Calculated properties

| compound | system | theory | remark | result |
|---|---|---|---|---|
| gallium zinc oxide (amorphous, 1 Ga per 2 Zn) | O atom (bonded to 1 Ga and 3 Zn; 3.14 Å from the defect) at an O vacancy holding two H (charge +2; as one H on metal and a hydroxyl; the missing O was bonded to 1 Ga and 3 Zn; nearest metals Zn at 1.7 Å, Zn at 2.0 Å, Zn at 2.9 Å, Ga at 3.0 Å and Zn at 3.1 Å) | HSE06 on r2SCAN geometries | such values missed their lab check; a learned potential made the glass; includes a lasting rearrangement of the glass | quadrupole coupling C_Q of ¹⁷O -3.18 MHz |
| the reaction SiHCl3* → SiHCl2* + Cl* on Si-terminated CoSi2(111) precovered with 3.4 acac per nm² | 1.49 nm² cell, acac: acetylacetonate | rev-vdW-DF2 | this method missed its lab check on clean surfaces' barriers; the layer rearranges into a lower form than its reference; the layer has a lower arrangement that the search missed; the barrier may be too high, as the path starts above the reactants' lowest state; counts from the reactant's rearranged layer; the top may be too high, as its layer is in a higher form than the reactant's; the barrier may be too low, as DFT didn't follow the whole path | activation barrier from the adsorbed reactant 1.89 eV |
| CH3 adsorbed on Si-terminated NiSi2(111) precovered with 9.5 Cl per nm² | 1.15 nm² cell | rev-vdW-DF2 | this method missed its lab check on clean surfaces; the surface itself rearranges; the layer rearranges into a higher form than its reference, and a lower one may exist | adsorption energy (negative if bound) -1.79 eV; change in adsorption energy from the clean surface (positive if weaker) 0.91 eV |
| the aqueous cleavage of the Ti-O bond of Ti(OH)3-OTi(OH)3 (a cluster model of TiO2) by F⁻ | no further explicit waters, etchant at 1 mol/L, a path on which the metal first binds the new group | ωB97M-V/SMD//B3LYP-D4 | this method missed its lab check; the metal has fewer neighbors than in many solids, so may react far more easily than its film; the metal may hold too few waters; with so few waters the barrier may be far off; ωB97M-V's barriers on metals are below measured ones; forms with a further bridge, which can be much lower, were left out | Gibbs energy barrier at 25 °C (largest rise from the reactants or any minimum reached first) 45.0 kJ/mol; log10 of the Eyring rate per bond in s⁻¹ (25 °C, 1 mol/L of etchant) 4.9 |